Simulation summary

- Ru2GaSn (P4/mmm): DFT (r2SCAN) colour CIELAB (L*) 74, colour CIELAB (a*) -8, colour CIELAB (b*) 2, colour CIELAB (C*) 8
- intermetallic Co5PdPt2 (I4/mmm): DFT (r2SCAN) colour CIELAB (L*) 85, colour CIELAB (a*) -1, colour CIELAB (b*) 2, colour CIELAB (C*) 2
- ScPt2Si2 (scandium platinum silicide) (P4/nmm): DFT (r2SCAN) colour CIELAB (L*) 74, colour CIELAB (a*) 1, colour CIELAB (b*) 0.00, colour CIELAB (C*) 1
- PrCdTl (P63/mmc): DFT (r2SCAN) colour CIELAB (L*) 76, colour CIELAB (a*) 0.00, colour CIELAB (b*) 0.00, colour CIELAB (C*) 0.00
- intermetallic Ca3Ga2Sn4 (C2/m): DFT (r2SCAN) colour CIELAB (L*) 79, colour CIELAB (a*) 0.00, colour CIELAB (b*) -5, colour CIELAB (C*) 5
- Y5In2Si2 (yttrium indium silicide) (Cmce): DFT (r2SCAN) colour CIELAB (L*) 74, colour CIELAB (a*) 0.00, colour CIELAB (b*) 5, colour CIELAB (C*) 5
- PdIr5S8 (palladium iridium sulfide) (F-43m): DFT (r2SCAN) colour CIELAB (L*) 68, colour CIELAB (a*) -2, colour CIELAB (b*) -4, colour CIELAB (C*) 4
- ordered SrCu2Ge1.5Si0.5 (P-4m2): DFT (r2SCAN) colour CIELAB (L*) 79, colour CIELAB (a*) -1, colour CIELAB (b*) 30, colour CIELAB (C*) 30
- Mg3Pd12Cu (P4/mmm): DFT (r2SCAN) colour CIELAB (L*) 82, colour CIELAB (a*) 3, colour CIELAB (b*) 0.00, colour CIELAB (C*) 3
- CuZnSb2 (copper zinc antimonide) (P-3m1): DFT (r2SCAN) colour CIELAB (L*) 85, colour CIELAB (a*) 4, colour CIELAB (b*) 1, colour CIELAB (C*) 4
- intermetallic Li6CdPb (R-3m): DFT (r2SCAN) colour CIELAB (L*) 81, colour CIELAB (a*) 7, colour CIELAB (b*) 31, colour CIELAB (C*) 32
- intermetallic Y3Mg2Ag (P4/mmm): DFT (r2SCAN) colour CIELAB (L*) 77, colour CIELAB (a*) -1, colour CIELAB (b*) 4, colour CIELAB (C*) 4
- intermetallic LaPdCuAu (R3m): DFT (r2SCAN) colour CIELAB (L*) 78, colour CIELAB (a*) 3, colour CIELAB (b*) 6, colour CIELAB (C*) 6
- K8Au2OSe (Cmmm): DFT (r2SCAN) colour CIELAB (L*) 49, colour CIELAB (a*) -11, colour CIELAB (b*) -8, colour CIELAB (C*) 13
- YZr5Al3 (P63/mcm): DFT (r2SCAN) colour CIELAB (L*) 77, colour CIELAB (a*) 0.00, colour CIELAB (b*) -1, colour CIELAB (C*) 1
- Hf3NiAu2Zn3 (P-62m): DFT (r2SCAN) colour CIELAB (L*) 80, colour CIELAB (a*) 1, colour CIELAB (b*) 1, colour CIELAB (C*) 2
- V2W7 (P-3m1): DFT (r2SCAN) colour CIELAB (L*) 79, colour CIELAB (a*) 1, colour CIELAB (b*) 2, colour CIELAB (C*) 3
- Pd3B (palladium boride) (Pnma): DFT (r2SCAN) colour CIELAB (L*) 81, colour CIELAB (a*) 2, colour CIELAB (b*) 5, colour CIELAB (C*) 5
- intermetallic Y3Mg3Pd2Cu (P-62m): DFT (r2SCAN) colour CIELAB (L*) 83, colour CIELAB (a*) -1, colour CIELAB (b*) 10, colour CIELAB (C*) 10
- Cu3Si (C2/m): DFT (r2SCAN) colour CIELAB (L*) 84, colour CIELAB (a*) 1, colour CIELAB (b*) 0.00, colour CIELAB (C*) 1
- Sc2InAl (I4/mmm): DFT (r2SCAN) colour CIELAB (L*) 75, colour CIELAB (a*) 1, colour CIELAB (b*) 0.00, colour CIELAB (C*) 1
- Ba2NiIr (R3m): r²SCAN+rVV10 colour CIELAB (L*) 71, colour CIELAB (a*) 3, colour CIELAB (b*) -3, colour CIELAB (C*) 4
- Pd4AgSb (palladium silver antimonide) (C2/m): DFT (r2SCAN) colour CIELAB (L*) 81, colour CIELAB (a*) 1, colour CIELAB (b*) 6, colour CIELAB (C*) 6
- intermetallic MgCu4Al (F-43m): DFT (r2SCAN) colour CIELAB (L*) 86, colour CIELAB (a*) -1, colour CIELAB (b*) 7, colour CIELAB (C*) 7